First-principles data

Calculations on tetragonal (P42/nmc) ZrO2 with Ge on 6.25% of the cation sites, with the dopants filling adjacent cation planes in turn, normal to the polar phase's b axis (stress-free, Zr30Ge2O64 cell) with r2SCAN+rVV10 yield a mean Bader charge of Ge of 2.49 e, a mean Bader charge of Zr of 2.70 e and a mean Bader charge of O of -1.34 e.

With r2SCAN+rVV10, we obtain for t-phase Hf<sub>0.5</sub>Zr<sub>0.5</sub>O<sub>2</sub> (space group P42/nmc) with 6.25 cation% Ge (+2% biaxial strain relative to the polar phase's (001) plane, lowest-energy orientation for this phase, one Hf<sub>15</sub>Zr<sub>15</sub>Ge<sub>2</sub>O<sub>64</sub> SQS cell) (remark: the tetragonal cell is distorted, and is tetragonal only on average) a mean Bader charge of Ge of 2.50 e, a mean Bader charge of Hf of 2.73 e, a mean Bader charge of Zr of 2.69 e and a mean Bader charge of O of -1.35 e.